Relaxed structures from a DFT study of a regular Hf-O bond near the interface of HfO2/nitrided SiO2 on Si(001)

They can include metastable forms and reference structures, such as a clean host or a free molecule. Learned potentials proposed many of the starting structures, and made any amorphous part.

A reaction's end (FH5Hf33N8O122Si124), relaxed in r2SCAN:
293
Lattice="10.8885 0 0 0 10.8885 0 0.129 1.8907 38.3862" pbc="T T T"
O 2.233 8.249 0.033
Si 1.657 2.259 0.248
Si 6.519 1.278 0.273
Si 9.937 5.014 0.344
Si 7.007 7.499 0.324
Si 9.146 9.794 0.336
Si 4.701 10.59 0.404
Si 3.838 4.468 0.501
Si 1.206 7.187 0.797
Si 2.802 0.596 1.506
Si 5.53 3.174 1.492
Si 0.037 3.297 1.627
Si 8.221 5.992 1.641
Si 5.461 8.721 1.637
Si 8.105 0.447 1.769
Si 10.757 8.772 1.764
Si 2.71 5.89 1.975
Si 6.831 4.582 2.92
Si 1.391 10.147 2.928
Si 4.1 1.924 2.977
Si 9.531 1.911 2.961
Si 4.114 7.392 3.067
Si 9.448 7.369 3.121
Si 6.774 9.986 3.14
Si 1.298 4.538 3.204
Si 0.033 0.582 4.337
Si 8.166 3.263 4.343
Si 5.497 5.98 4.346
Si 5.396 0.536 4.386
Si 2.749 3.214 4.446
Si 2.7 8.761 4.357
Si 10.834 5.992 4.452
Si 8.129 8.688 4.509
Si 6.787 1.91 5.707
Si 4.105 4.644 5.723
Si 1.352 7.382 5.732
Si 9.549 10.101 5.725
Si 1.357 1.883 5.791
Si 9.476 4.617 5.78
Si 6.784 7.315 5.821
Si 4.04 10.089 5.771
Si 8.154 0.56 7.065
Si 5.442 3.273 7.09
Si 10.872 3.271 7.121
Si 2.728 6.008 7.07
Si 5.403 8.714 7.125
Si 10.872 8.727 7.098
Si 2.694 0.532 7.163
Si 8.148 5.972 7.171
Si 1.36 4.663 8.448
Si 6.799 10.099 8.45
Si 4.066 1.938 8.475
Si 9.475 1.909 8.459
Si 6.759 4.628 8.494
Si 4.053 7.346 8.479
Si 9.54 7.357 8.49
Si 1.313 10.06 8.492
Si 10.826 0.548 9.815
Si 5.438 0.581 9.823
Si 2.705 3.32 9.83
Si 8.138 3.29 9.824
Si 2.656 8.669 9.82
Si 8.139 8.713 9.812
Si 0.04 6.013 9.861
Si 5.4 5.986 9.857
Si 1.282 1.965 11.122
Si 4.023 10.058 11.084
Si 6.755 2 11.207
Si 9.529 4.639 11.164
Si 6.792 7.345 11.185
Si 9.505 10.043 11.184
Si 4.017 4.685 11.264
Si 1.404 7.326 11.306
Si 2.641 11.444 12.364
Si 8.142 11.478 12.443
Si 8.212 6.003 12.539
Si 5.319 8.669 12.46
Si 10.87 3.318 12.567
Si 5.383 3.369 12.626
Si 10.882 8.691 12.585
Si 2.764 6.009 12.796
Si 6.653 10.166 13.627
Si 3.892 1.928 13.758
Si 9.487 1.877 13.844
Si 1.375 10.109 13.821
Si 6.793 4.769 13.985
Si 9.584 7.322 14
Si 1.3 4.638 14.095
Si 4.204 7.396 14.183
Si 7.725 8.487 14.722
Si 5.064 11.249 14.96
Si 8.296 3.421 15.122
Si 0.157 11.59 15.15
Si 2.91 9.059 15.245
Si 2.361 2.899 15.262
Si 6.339 6.732 15.325
O 9.434 4.48 15.534
Si 10.534 5.656 15.509
O 4.043 10.178 15.647
O 1.221 1.798 15.758
H 7.82 9.026 16.109
O 5.707 1.212 16.161
O 10.311 10.749 16.346
O 7.719 2.856 16.534
H 3.07 3.379 16.466
O 2.106 8.644 16.603
O 7.085 6.798 16.91
Si 6.89 1.62 17.144
O 10.675 5.874 17.134
O 7.868 11.242 17.303
Si 9.306 10.567 17.585
O 2.16 6.316 17.777
O 4.283 7.895 17.769
Si 7.732 8.027 17.806
Si 2.65 7.847 17.934
O 9.092 8.949 17.861
O 6.557 9.006 18.296
Si 0.789 5.696 18.411
O 6.142 2.113 18.474
O 4.077 3.831 18.718
O 1.349 4.174 18.789
O 9.915 11.372 18.839
Si 5.197 8.461 18.98
Si 5.551 3.399 19.223
O 8.026 7.138 19.308
N 6.633 4.602 19.504
N 2.235 8.361 19.457
Si 2.757 4.23 19.606
O 0.241 6.38 19.777
O 4.573 9.7 19.78
F 9.183 4.749 20.024
O 5.556 7.203 19.963
H 8.232 7.81 20.021
Si 6.752 6.132 20.124
O 2.327 11.032 20.086
Si 3.02 9.571 20.328
Si 9.572 11.854 20.334
O 8.317 1.936 20.527
O 2.919 5.559 20.456
O 2.851 2.943 20.711
O 10.863 1.945 20.83
O 5.487 2.791 20.846
O 9.753 10.498 21.195
Hf 7.646 3.724 21.298
Hf 1.904 7.205 21.269
Hf 9.861 6.109 21.539
Hf 1.78 1.113 21.636
Si 4.142 2.805 21.743
N 7.42 5.847 21.656
O 10.848 8.08 21.723
O 8.365 8.291 21.799
N 2.869 9.026 21.91
Si 9.7 9.162 22.109
O 9.551 4.112 22.203
Si 10.503 2.832 22.253
O 0.769 5.649 22.282
O 3.654 1.436 22.465
O 1.142 3.06 22.69
O 4.161 3.986 22.829
O 9.607 1.753 22.989
O 3.045 6.561 23.013
O 5.571 8.194 23.106
O 7.112 3.371 23.325
Hf 7.221 7.209 23.273
O 1.454 11.22 23.414
Hf 2.206 4.809 23.547
O 9.273 6.413 23.678
Hf 3.715 8.402 23.7
O 9.715 9.632 23.669
O 1.475 8.297 24.35
Hf 8.39 2.226 24.511
O 5.013 2.086 24.621
Hf 5.445 4.107 24.564
Hf 3.165 12.087 24.57
O 6.454 5.873 24.741
O 7.131 11.522 24.768
Hf 0.589 9.941 24.927
O 2.117 2.96 25.047
O 1.124 5.572 25.049
O 3.659 10.21 25.025
O 9.98 3.584 25.11
O 7.556 8.276 25.111
O 3.7 4.85 25.191
Hf 9.971 5.592 25.333
O 9.848 11.703 25.299
Hf 8.379 10.073 25.367
O 3.763 7.59 25.649
O 1.563 11.447 25.95
Hf 0.37 2.219 25.992
Hf 1.946 7.208 26.056
O 9.988 9.229 26.192
O 7.792 2.501 26.446
Hf 5.847 1.367 26.477
Hf 6.989 6.817 26.548
O 5.417 3.537 26.63
O 8.528 5.631 26.62
O 3.721 1.559 26.683
O 1.442 9.06 26.789
Hf 3.287 3.702 26.861
O 10.89 6.62 27.085
Hf 3.125 10.34 27.181
O 5.663 8.153 27.325
O 7.789 10.819 27.296
O 1.472 3.153 27.592
O 5.161 10.587 27.55
O 10.281 1.809 27.678
O 2.655 5.882 27.68
O 5.89 5.718 27.907
O 8.158 8.134 28.038
Hf 10.141 8.446 27.997
Hf 8.345 1.748 28.285
O 6.273 1.9 28.436
Hf 6.63 9.497 28.538
Hf 4.428 7.135 28.563
O 3.135 8.758 28.62
O 1.983 11.204 28.649
Hf 5.981 3.872 28.795
O 3.934 3.747 28.852
Hf 0.949 5.709 28.89
Hf 0.788 1.934 29.219
O 10.363 10.01 29.243
O 7.976 3.58 29.295
O 0.623 7.653 29.363
O 10.75 4.057 29.51
O 5.633 8.282 29.818
Hf 1.575 9.569 29.915
O 9.57 1.683 30.03
O 4.645 6.027 30.296
O 7.415 10.452 30.27
O 2.076 5.614 30.418
O 2.027 2.845 30.622
Hf 9.311 3.71 30.842
Hf 3.468 4.34 30.807
O 5.601 3.571 30.896
O 0.9 11.564 30.94
O 8.841 5.607 31.083
O 3.062 9.763 31.151
Hf 9.77 10.873 31.231
O 0.224 9.231 31.629
Hf 5.475 7.443 31.696
Si 6.731 10.633 31.839
N 5.594 11.935 32.052
Si 6.112 2.64 32.154
O 7.807 2.727 32.307
O 0.121 4.041 32.346
Hf 1.205 2.209 32.411
N 5.738 9.354 32.364
Si 8.482 6.385 32.463
O 9.138 7.886 32.514
O 6.906 6.469 32.593
O 0.549 6.623 32.567
Hf 4.033 10.449 32.633
Si 10.743 8.091 32.7
N 8.189 10.928 32.661
N 10.2 12.456 32.702
O 3.15 3.848 32.824
O 4.016 6.921 32.891
Si 10.875 5.312 33.343
Si 8.635 12.415 33.31
O 5.644 3.41 33.51
O 2.65 12.031 33.497
O 9.279 5.551 33.627
O 2.955 9.459 33.987
Si 4.209 3.858 34.079
O 0.352 8.596 34.148
Si 4.006 6.778 34.49
O 1.091 2.527 34.848
O 0.711 5.045 34.77
Si 1.85 8.596 34.765
O 8.277 1.847 34.883
O 4.318 5.243 34.874
Si 2.541 1.752 35.013
O 2.518 7.141 35.023
O 3.73 2.8 35.221
O 5.16 7.692 35.213
Si 0.449 3.781 35.742
O 9.747 3.688 35.942
O 1.617 9.247 36.217
Si 8.681 2.521 36.313
O 2.519 11.67 36.262
O 4.256 9.717 36.631
Si 5.142 8.357 36.681
Si 2.733 10.193 36.863
O 7.395 3.113 37.141
O 1.202 3.74 37.155
O 6.584 8.748 37.299
O 9.56 12.417 37.277
H 9.551 6.391 37.435
H 4.6 12.123 37.376
O 4.455 7.28 37.655
O 2.888 5.298 38.274
O 8.225 10.519 38.269
O 0.341 8.032 38.38

A reaction's end (FH5Hf33N8O122Si124), relaxed in HSE06:
293
Lattice="10.8885 0 0 0 10.8885 0 0.129 1.8907 38.3862" pbc="T T T"
O 0.237 6.113 0.021
O 2.231 8.244 0.056
Si 6.529 1.249 0.304
Si 1.681 2.229 0.276
Si 7.029 7.468 0.343
Si 9.158 9.763 0.34
Si 9.965 4.987 0.37
Si 4.719 10.557 0.441
Si 3.86 4.431 0.525
Si 1.222 7.165 0.823
Si 2.824 0.566 1.538
Si 5.551 3.138 1.519
Si 0.067 3.269 1.651
Si 8.244 5.958 1.658
Si 5.493 8.689 1.662
Si 8.13 0.414 1.78
Si 10.771 8.748 1.78
Si 2.736 5.864 1.988
Si 6.864 4.541 2.937
Si 1.417 10.108 2.947
Si 4.13 1.886 3.002
Si 9.566 1.871 2.973
Si 9.474 7.334 3.135
Si 4.149 7.352 3.084
Si 1.333 4.504 3.22
Si 6.809 9.95 3.155
Si 0.065 0.542 4.352
Si 5.432 0.494 4.399
Si 8.203 3.22 4.354
Si 5.533 5.938 4.359
Si 2.733 8.72 4.368
Si 2.783 3.179 4.461
Si 10.866 5.956 4.46
Si 8.161 8.65 4.522
Si 6.828 1.862 5.715
Si 4.145 4.6 5.734
Si 1.391 7.335 5.739
Si 9.586 10.056 5.734
Si 1.396 1.841 5.8
Si 9.516 4.573 5.786
Si 6.823 7.272 5.83
Si 4.079 10.043 5.778
Si 8.196 0.513 7.074
Si 0.024 3.226 7.127
Si 5.482 3.222 7.091
Si 2.769 5.962 7.075
Si 0.023 8.679 7.098
Si 5.444 8.67 7.13
Si 2.736 0.486 7.166
Si 8.191 5.928 7.173
Si 4.114 1.884 8.479
Si 9.526 1.857 8.462
Si 1.409 4.609 8.452
Si 6.804 4.574 8.484
Si 4.099 7.297 8.479
Si 9.589 7.304 8.491
Si 1.357 10.007 8.485
Si 6.841 10.05 8.456
Si 5.484 0.53 9.832
Si 10.883 0.494 9.812
Si 8.184 3.24 9.812
Si 2.753 3.26 9.833
Si 5.446 5.925 9.842
Si 2.701 8.621 9.809
Si 8.189 8.661 9.805
Si 0.092 5.957 9.861
Si 1.344 1.895 11.131
Si 4.061 10.002 11.082
Si 6.808 1.958 11.203
Si 9.583 4.571 11.151
Si 6.847 7.274 11.158
Si 9.559 9.99 11.173
Si 4.071 4.624 11.257
Si 1.466 7.268 11.296
Si 5.361 8.584 12.412
Si 2.705 11.387 12.398
Si 8.202 11.434 12.424
Si 8.267 5.937 12.511
Si 10.915 3.241 12.556
Si 5.444 3.327 12.629
Si 0.05 8.631 12.56
Si 2.822 5.943 12.783
Si 6.7 10.084 13.535
Si 3.98 1.877 13.789
Si 1.411 10.037 13.828
Si 9.541 1.812 13.859
Si 6.87 4.721 13.98
Si 9.635 7.254 13.95
Si 1.345 4.559 14.064
Si 4.297 7.311 14.154
Si 7.828 8.488 14.685
Si 5.16 11.146 14.929
Si 8.341 3.352 15.14
Si 2.983 8.964 15.188
Si 0.205 11.519 15.181
Si 2.412 2.839 15.26
Si 6.479 6.713 15.306
Si 10.58 5.587 15.457
O 9.466 4.425 15.566
O 4.099 10.091 15.563
O 1.283 1.729 15.747
H 8.003 9.125 15.996
O 5.852 0.925 16.206
O 10.37 10.719 16.408
O 7.695 2.734 16.5
H 3.097 3.339 16.472
O 2.246 8.551 16.585
O 7.245 6.739 16.854
O 10.831 5.888 17.046
Si 6.95 1.489 17.198
O 7.99 11.193 17.513
Si 9.394 10.406 17.646
O 2.281 6.272 17.834
O 4.432 7.82 17.801
O 9.215 8.774 17.788
Si 2.802 7.789 17.912
Si 7.952 7.747 17.973
F 9.43 3.837 18.434
Si 0.86 5.664 18.372
O 6.785 8.759 18.438
O 6.09 2.015 18.46
H 8.523 4.007 18.656
O 1.452 4.16 18.76
O 4.269 3.989 18.857
Si 5.403 8.209 19.035
O 10.061 11.045 18.981
Si 5.685 3.32 19.29
O 8.281 6.754 19.262
N 2.379 8.357 19.426
N 6.99 4.331 19.518
Si 2.831 4.247 19.624
O 0.262 6.374 19.72
O 2.748 11.088 19.841
O 5.719 6.852 19.883
Si 7.043 5.935 20.037
O 4.82 9.388 19.957
Si 3.223 9.581 20.209
Si 9.581 11.761 20.333
O 8.369 1.888 20.375
O 2.815 5.546 20.551
O 2.882 2.926 20.655
O 0.082 1.69 20.912
O 5.515 2.772 20.923
O 9.785 4.231 21.173
Hf 1.815 7.277 21.168
O 9.435 10.579 21.412
Hf 7.762 3.535 21.484
Hf 9.762 6.331 21.504
N 7.568 5.705 21.649
O 10.786 8.247 21.599
Hf 1.954 11.527 21.577
Si 4.096 2.795 21.729
N 2.692 9.445 21.845
Si 10.617 3.021 21.896
O 8.353 8.207 21.973
Si 9.604 9.195 22.18
O 0.666 5.886 22.298
O 3.619 1.424 22.474
O 1.093 3.321 22.633
O 9.345 2.489 22.758
O 4.09 3.992 22.815
O 2.991 6.758 22.849
O 5.487 8.164 23.042
Hf 7.123 7.147 23.249
O 7.033 3.417 23.417
Hf 2.163 4.96 23.411
O 1.392 11.312 23.504
O 9.225 6.321 23.646
Hf 3.651 8.537 23.661
O 9.716 9.595 23.752
O 1.468 8.377 24.313
Hf 3.089 1.276 24.585
O 4.958 2.119 24.632
Hf 8.381 2.299 24.565
Hf 5.358 4.133 24.561
O 6.391 5.889 24.765
O 7.123 11.571 24.771
Hf 0.583 10 24.947
O 1.093 5.659 24.975
O 3.607 10.282 25.032
O 2.064 3.013 25.068
O 3.617 4.919 25.148
O 7.512 8.295 25.058
O 9.835 11.83 25.095
O 9.927 3.657 25.199
Hf 9.951 5.647 25.338
Hf 8.328 10.092 25.353
O 3.753 7.651 25.492
Hf 0.351 2.292 25.98
Hf 1.961 7.236 26.006
O 1.515 11.502 26.01
O 9.965 9.463 26.286
O 7.724 2.586 26.449
Hf 5.79 1.419 26.482
Hf 6.922 6.865 26.545
O 5.342 3.6 26.624
O 8.503 5.754 26.625
O 3.672 1.614 26.701
Hf 3.231 3.785 26.849
O 1.451 9.075 26.755
O 10.884 6.692 27.045
Hf 3.077 10.4 27.198
O 5.591 8.189 27.347
O 7.713 10.892 27.284
O 10.246 1.809 27.639
O 1.411 3.244 27.603
O 2.628 5.934 27.634
O 5.111 10.636 27.557
O 5.864 5.768 27.94
O 8.106 8.219 27.999
Hf 10.098 8.484 27.995
Hf 8.305 1.82 28.271
O 6.229 1.955 28.428
Hf 6.578 9.554 28.542
Hf 4.407 7.17 28.639
O 3.099 8.79 28.641
O 1.933 11.225 28.675
O 3.895 3.821 28.848
Hf 5.946 3.914 28.816
Hf 0.906 5.725 28.863
Hf 0.739 1.972 29.206
O 7.933 3.594 29.349
O 10.327 10.014 29.269
O 0.565 7.664 29.351
O 10.715 4.074 29.541
O 5.632 8.305 29.845
Hf 1.537 9.589 29.936
O 9.537 1.695 29.976
O 4.65 6.051 30.35
O 7.379 10.481 30.283
O 2.075 5.67 30.351
O 2 2.869 30.619
Hf 3.43 4.373 30.804
O 5.518 3.57 30.896
Hf 9.313 3.673 30.924
O 0.845 11.608 30.946
O 8.831 5.572 31.164
O 3.013 9.797 31.18
Hf 9.732 10.918 31.209
O 0.175 9.266 31.644
Hf 5.499 7.464 31.739
Si 6.71 10.662 31.856
N 5.555 11.945 32.066
Si 6.037 2.656 32.16
O 7.715 2.766 32.316
Hf 1.187 2.269 32.405
O 0.163 4.119 32.367
N 5.725 9.382 32.383
Si 8.488 6.381 32.523
O 9.129 7.888 32.55
N 10.102 1.757 32.572
O 0.555 6.676 32.635
O 6.914 6.487 32.651
Si 10.723 8.133 32.735
Hf 4.009 10.464 32.652
N 8.178 10.978 32.661
O 3.086 3.862 32.82
O 4.023 6.962 32.91
Si 8.585 12.487 33.289
Si 10.892 5.353 33.399
O 5.565 3.426 33.507
O 2.597 12.049 33.496
O 9.298 5.575 33.694
O 2.951 9.495 34.025
Si 4.137 3.875 34.083
O 0.341 8.676 34.163
Si 3.982 6.801 34.506
O 0.717 5.039 34.819
Si 1.836 8.633 34.786
O 8.292 1.889 34.874
O 1.04 2.509 34.872
O 4.256 5.257 34.869
Si 2.496 1.746 35.022
O 2.488 7.17 35.012
O 3.666 2.816 35.218
O 5.142 7.687 35.24
Si 0.441 3.774 35.787
O 9.744 3.694 36.003
O 1.609 9.257 36.245
Si 8.677 2.517 36.335
O 2.534 11.656 36.261
Si 5.144 8.335 36.717
O 4.25 9.689 36.67
Si 2.736 10.188 36.892
O 7.389 3.09 37.163
O 1.216 3.71 37.183
O 6.587 8.73 37.319
O 9.545 12.384 37.271
H 4.608 12.098 37.412
H 9.584 6.364 37.459
O 4.482 7.239 37.678
O 2.916 5.258 38.297
O 8.254 10.475 38.283

A reaction's end (FH5Hf33N8O122Si124), relaxed in HSE06:
293
Lattice="10.8885 0 0 0 10.8885 0 0.129 1.8907 38.3862" pbc="T T T"
O 0.201 6.144 0.021
O 2.21 8.256 0.043
Si 6.515 1.271 0.286
Si 1.657 2.254 0.272
Si 7.007 7.494 0.346
Si 9.14 9.788 0.347
Si 9.932 5.016 0.368
Si 4.695 10.588 0.431
Si 3.839 4.455 0.526
Si 1.198 7.189 0.814
Si 2.801 0.598 1.536
Si 5.529 3.16 1.513
Si 0.038 3.299 1.644
Si 8.218 5.99 1.665
Si 5.463 8.721 1.656
Si 8.105 0.444 1.779
Si 10.752 8.774 1.781
Si 2.708 5.891 1.985
Si 6.829 4.576 2.934
Si 1.388 10.146 2.944
Si 4.101 1.921 2.999
Si 9.531 1.911 2.969
Si 4.113 7.391 3.078
Si 9.445 7.371 3.137
Si 1.298 4.54 3.217
Si 6.774 9.988 3.152
Si 0.03 0.583 4.346
Si 5.397 0.533 4.399
Si 8.167 3.26 4.351
Si 5.496 5.978 4.354
Si 2.699 8.76 4.366
Si 2.749 3.217 4.456
Si 10.833 5.994 4.46
Si 8.127 8.69 4.519
Si 6.787 1.909 5.713
Si 4.104 4.646 5.729
Si 1.352 7.381 5.738
Si 9.547 10.103 5.73
Si 1.357 1.885 5.795
Si 9.476 4.616 5.784
Si 6.782 7.315 5.825
Si 4.039 10.087 5.777
Si 8.154 0.56 7.067
Si 5.442 3.274 7.09
Si 10.871 3.271 7.123
Si 2.728 6.009 7.072
Si 5.402 8.713 7.127
Si 10.87 8.728 7.097
Si 2.693 0.532 7.164
Si 8.148 5.973 7.171
Si 1.36 4.664 8.445
Si 6.798 10.099 8.448
Si 4.066 1.939 8.471
Si 9.475 1.909 8.457
Si 6.758 4.629 8.49
Si 4.053 7.346 8.478
Si 9.54 7.358 8.486
Si 1.312 10.06 8.488
Si 10.826 0.548 9.808
Si 5.437 0.582 9.816
Si 2.705 3.319 9.823
Si 8.138 3.292 9.814
Si 2.654 8.67 9.81
Si 8.14 8.714 9.805
Si 0.042 6.014 9.854
Si 5.401 5.987 9.851
Si 1.281 1.965 11.112
Si 9.528 4.64 11.149
Si 4.018 10.06 11.071
Si 6.754 2.002 11.194
Si 6.792 7.348 11.174
Si 9.507 10.041 11.176
Si 4.017 4.686 11.253
Si 1.405 7.327 11.297
Si 5.315 8.672 12.439
Si 2.637 11.442 12.354
Si 8.145 11.482 12.425
Si 10.869 3.321 12.548
Si 8.213 6.004 12.521
Si 5.383 3.37 12.608
Si 10.884 8.691 12.574
Si 2.764 6.01 12.781
Si 6.65 10.168 13.596
Si 3.895 1.927 13.739
Si 9.489 1.882 13.824
Si 1.372 10.109 13.815
Si 6.794 4.771 13.958
Si 9.587 7.314 13.981
Si 1.299 4.636 14.072
Si 4.205 7.4 14.158
Si 7.724 8.483 14.681
Si 5.068 11.248 14.939
Si 8.294 3.426 15.096
Si 0.154 11.597 15.138
Si 2.362 2.9 15.237
Si 2.915 9.059 15.231
Si 6.333 6.737 15.282
O 9.429 4.483 15.512
Si 10.537 5.648 15.489
O 4.049 10.175 15.617
O 1.222 1.803 15.73
O 5.705 1.205 16.145
H 7.803 9.042 16.061
O 10.305 10.776 16.343
H 3.073 3.374 16.442
O 7.705 2.857 16.498
O 2.12 8.646 16.591
O 7.067 6.816 16.867
Si 6.883 1.628 17.124
O 10.693 5.862 17.109
O 7.863 11.257 17.297
Si 9.295 10.574 17.573
O 2.16 6.326 17.768
O 4.281 7.894 17.768
Si 7.713 8.032 17.77
O 9.07 8.953 17.813
Si 2.652 7.853 17.927
O 6.547 9.006 18.278
Si 0.795 5.697 18.396
O 6.139 2.13 18.451
O 4.078 3.839 18.71
O 1.358 4.178 18.772
O 9.895 11.347 18.847
Si 5.196 8.456 18.976
Si 5.548 3.405 19.213
O 8.023 7.141 19.267
N 2.233 8.366 19.448
N 6.632 4.603 19.506
Si 2.759 4.236 19.595
O 0.24 6.373 19.76
O 4.577 9.687 19.786
F 9.179 4.74 20.01
O 5.57 7.199 19.951
H 8.234 7.816 19.96
Si 6.767 6.135 20.11
O 2.347 11.034 20.087
Si 3.023 9.568 20.324
Si 9.568 11.841 20.34
O 2.912 5.562 20.442
O 8.321 1.928 20.535
O 2.855 2.95 20.702
O 10.865 1.927 20.826
O 5.483 2.793 20.831
O 9.752 10.493 21.206
Hf 7.649 3.723 21.284
Hf 1.894 7.204 21.255
Hf 9.862 6.094 21.532
Hf 1.79 1.111 21.633
N 7.449 5.858 21.635
Si 4.144 2.811 21.732
O 10.817 8.065 21.709
O 8.331 8.33 21.827
N 2.853 9.02 21.901
Si 9.687 9.159 22.119
Si 10.507 2.821 22.239
O 9.555 4.098 22.183
O 0.77 5.643 22.267
O 3.658 1.447 22.46
O 1.143 3.053 22.676
O 4.166 3.988 22.819
O 9.617 1.75 22.986
O 3.033 6.561 22.998
O 5.557 8.173 23.108
O 7.114 3.373 23.312
Hf 7.22 7.219 23.267
O 1.471 11.227 23.416
Hf 2.207 4.812 23.538
O 9.27 6.402 23.662
Hf 3.703 8.397 23.696
O 9.731 9.63 23.677
O 1.48 8.297 24.354
Hf 8.389 2.222 24.496
O 5.018 2.09 24.624
Hf 5.448 4.108 24.559
Hf 3.17 12.087 24.571
O 6.457 5.873 24.743
O 7.139 11.519 24.771
Hf 0.599 9.94 24.923
O 2.119 2.958 25.042
O 1.121 5.576 25.037
O 3.658 10.211 25.03
O 9.976 3.585 25.106
O 7.555 8.281 25.107
O 3.699 4.842 25.18
Hf 9.969 5.593 25.319
O 9.845 11.706 25.297
Hf 8.386 10.078 25.381
O 3.761 7.587 25.636
O 1.566 11.45 25.948
Hf 0.376 2.223 25.978
Hf 1.95 7.203 26.058
O 9.999 9.235 26.195
O 7.778 2.524 26.42
Hf 5.845 1.374 26.478
Hf 6.98 6.827 26.544
O 5.411 3.545 26.63
O 8.533 5.664 26.609
O 3.722 1.558 26.679
O 1.452 9.057 26.786
Hf 3.292 3.706 26.858
O 10.896 6.612 27.081
Hf 3.127 10.34 27.185
O 5.661 8.156 27.345
O 7.783 10.839 27.304
O 1.473 3.162 27.585
O 5.163 10.594 27.558
O 10.293 1.823 27.662
O 2.648 5.88 27.675
O 5.898 5.726 27.922
O 8.156 8.156 28.03
Hf 10.144 8.434 27.992
Hf 8.351 1.794 28.254
O 6.282 1.914 28.426
Hf 6.63 9.507 28.549
Hf 4.437 7.134 28.59
O 3.137 8.756 28.632
O 1.981 11.193 28.655
O 3.941 3.765 28.848
Hf 5.991 3.878 28.808
Hf 0.94 5.688 28.889
Hf 0.789 1.935 29.206
O 10.37 9.989 29.246
O 7.977 3.571 29.333
O 0.616 7.635 29.357
O 10.765 4.016 29.545
O 5.647 8.275 29.832
Hf 1.57 9.562 29.919
O 9.556 1.656 29.979
O 4.664 6.024 30.319
O 7.43 10.425 30.303
O 2.088 5.617 30.395
O 2.051 2.827 30.621
Hf 3.47 4.341 30.802
O 5.564 3.545 30.9
Hf 9.344 3.634 30.911
O 0.873 11.576 30.94
O 8.878 5.543 31.138
O 3.041 9.769 31.175
Hf 9.752 10.884 31.201
O 0.201 9.239 31.631
Hf 5.513 7.435 31.712
Si 6.744 10.623 31.864
N 5.59 11.912 32.065
Si 6.072 2.624 32.16
O 7.749 2.735 32.316
Hf 1.214 2.238 32.395
O 0.19 4.085 32.365
N 5.747 9.348 32.383
Si 8.515 6.354 32.49
O 9.151 7.862 32.53
N 10.133 1.717 32.574
O 6.939 6.454 32.605
O 0.576 6.65 32.619
Hf 4.038 10.438 32.644
Si 10.746 8.107 32.718
N 8.207 10.943 32.675
O 3.126 3.841 32.822
O 4.051 6.932 32.905
Si 8.615 12.455 33.289
Si 10.91 5.329 33.381
O 5.598 3.386 33.515
O 2.618 12.031 33.499
O 9.315 5.549 33.67
O 2.974 9.475 34.025
Si 4.173 3.852 34.084
O 0.365 8.645 34.15
Si 4.009 6.778 34.499
O 0.727 5.033 34.811
Si 1.858 8.606 34.774
O 8.309 1.872 34.875
O 1.055 2.504 34.875
O 4.299 5.237 34.87
Si 2.51 1.738 35.017
O 2.514 7.144 35.004
O 3.685 2.801 35.223
O 5.155 7.678 35.246
Si 0.447 3.77 35.776
O 9.748 3.695 35.992
O 1.625 9.224 36.237
Si 8.678 2.522 36.325
O 2.524 11.647 36.256
Si 5.143 8.341 36.712
O 4.254 9.697 36.674
Si 2.731 10.18 36.88
O 7.387 3.101 37.152
O 1.206 3.721 37.184
O 6.583 8.74 37.325
O 9.541 12.402 37.283
H 4.574 12.127 37.406
H 9.541 6.396 37.461
O 4.473 7.258 37.685
O 2.888 5.289 38.302
O 8.228 10.506 38.294
